Simulation summary

Compound & Space group & Functional & Static dielectric constant \\
\hline
Rb2HOCl & P21/m, #11 & DFT (PBEsol) & 7.0 \\